Calculated properties

Formula & Symmetry & Theory & Electronic DOS at the Fermi energy [per eV per atom] \\
\hline
Ba3Cu4Al2 & C2/m & r²SCAN & 0.62 \\
HfZrTiNi2Pd2As4 & Pm & r²SCAN & 0.12 \\
hexagonal Zr$_6$PtSe$_2$ (zirconium platinum selenide) & P$\bar{6}$2m & r²SCAN & 0.41 \\
rhombohedral Rb$_4$NaCe$_3$Se$_8$ (rubidium sodium cerium selenide) & R$\bar{3}$m & r²SCAN+rVV10 & 0.93 \\
hexagonal Fr$_5$Pt$_3$N$_3$ (francium platinum nitride) & P$\bar{6}$2m & r²SCAN+rVV10 & 0.31 \\
cubic intermetallic ZrRhPdIn & F$\bar{4}$3m & r²SCAN & 0.65 \\
hexagonal intermetallic Sc$_3$PdAl$_3$Sn$_2$ & P$\bar{6}$2m & r²SCAN & 0.45 \\
Ta3Rh2Pt3 & Immm & r²SCAN & 0.60 \\
orthorhombic intermetallic Ti$_2$RhPd$_2$ & Cmcm & r²SCAN & 0.61 \\
orthorhombic intermetallic Pd$_5$Ga$_6$ & Immm & r²SCAN & 0.35 \\
tetragonal U$_2$Co$_3$BeSi$_4$ (uranium cobalt beryllium silicide) & P$\bar{4}$m2 & r²SCAN & 0.59 \\
tetragonal intermetallic Mg$_6$ZnSn & P4/mmm & r²SCAN & 0.37 \\